crystal  system  method  remark  isotropic ¹⁴N hyperfine coupling a [MHz]  axial ¹⁴N hyperfine coupling b (A∥ = a + 2b) [MHz]  quadrupole coupling eQVzz/h of ¹⁴N [MHz]  field-gradient asymmetry η  net spin on the atom (in its Voronoi cell) [electrons]  net s spin on the atom (in its PAW sphere) [electrons]
w-aluminum nitride  Li_Al-Ti_Al complex, charge +1, spin 1, about C1 symmetry, nucleus: N with 3 Al at 1.89 to 1.90 Å and 1 Li at 2.28 Å, 3.45 Å from the atom with the most spin  HSE  the ground state is unsure  10.2  17.1  5.43  0.02  0.733  0.017